Simulation summary

Calculations on ErHCl (R3̄m) with rVV10 yield a formation energy of -1.63 eV per atom.